Crystal & Space group & Functional & Result \\
\hline
Cs$_{2}$Yb$_{2}$BiP & P4mm & r2SCAN+rVV10 & DOS-weighted average of E − E$_{VBM}$ over occupied Bi 6s states -10.80 eV; n(Bi 6p) per atom summed over filled states 4.1; DOS-weighted average of E − E$_{VBM}$ over occupied Bi 6p states -2.18 eV; n(P 3p) per atom summed over filled states 4.2; DOS-weighted average of E − E$_{VBM}$ over occupied P 3p states -2.56 eV \\
SrCaPd2 & Amm2 & r²SCAN & volume-normalised absorption cross-section of a small spherical particle in water over 400–700 nm 26 μm²/μm³; volume-normalised absorption cross-section of a small spherical particle in water over 700–1350 nm 6.2 μm²/μm³ \\
BiSnS$_{2}$Cl & C2/m & HSE06 & theoretical energy gap 1.14 eV \\
Yb$_{2}$OsB$_{6}$ & Pbam & r²SCAN & PDOS(E$_{F}$) of ytterbium 5d orbitals per eV per atom of Yb 0.11; PDOS(E$_{F}$) of ytterbium 4f orbitals per eV per atom of Yb 3.00; PDOS(E$_{F}$) of osmium 5d orbitals per eV per atom of Os 0.29; PDOS(E$_{F}$) of boron 2p orbitals per eV per atom of B 0.070 \\
CoPt$_{2}$Zn & Pmmm & r²SCAN & Co–Pt nearest-neighbor distance 2.65 Å; Pt–Zn nearest-neighbor distance 2.67 Å \\
TiVAl$_{2}$ & P4/mmm & r²SCAN & ΔE$_{f}$ -0.39 eV/atom \\
ZrNbCu & P4/nmm & r²SCAN & R(450 nm) 54 %; R(550 nm) 55 %; R(633 nm) 57 %; R(650 nm) 56 % \\
C$_{6}$H$_{15}$NO$_{8}$ & P2$_{1}$ & r2SCAN+rVV10 & average volume per atom 7.9 Å³/atom \\
Sr2YRhO6 & Fm-3m & r²SCAN & Rh–O nearest-neighbor distance 1.93 Å; Y–O nearest-neighbor distance 2.17 Å; Sr–O nearest-neighbor distance 2.90 Å \\
Sc6Si2Se3S & C2/m & r²SCAN & ΔE$_{f}$ -1.57 eV/atom \\
Li2AgF4 & C2/c & r²SCAN & theoretical energy gap 1.36 eV \\
Ca$_{5}$Ag$_{4}$Ga & P4/mmm & r²SCAN & imaginary part of the interband dielectric function at 3 eV 5.0; imaginary part of the interband dielectric function at 5 eV 3.4 \\
Pd$_{12}$Cu$_{3}$Au & P4/mmm & r²SCAN & magnetization M 0.00 Bohr magnetons per atom \\
Rb$_{2}$TlRhBr$_{6}$ & Fm$\bar{3}$m & r2SCAN+rVV10 & Bader volume averaged over Rb sites 32.1 Å³; Bader volume averaged over Tl sites 26.2 Å³; Bader volume averaged over Rh sites 14.6 Å³; Bader volume averaged over Br sites 37.6 Å³ \\
CoRuIr$_{2}$ & I4/mmm & r²SCAN & magnetization M 0.57 Bohr magnetons per atom \\
Ca$_{2}$MgZn$_{3}$In$_{4}$ & P$\bar{4}$m2 & r²SCAN & spectral width of the hyperbolic regime 0.00 eV; mean interband ε″ (800–2500 nm) 22 \\